Simulation summary

* orthorhombic Zr3RuO [Cmcm], (011) slab: DFT (LDA) E_surf 2.13 J/m2
* orthorhombic ErAsSe [Pnma]: DFT-r2SCAN K0 83 GPa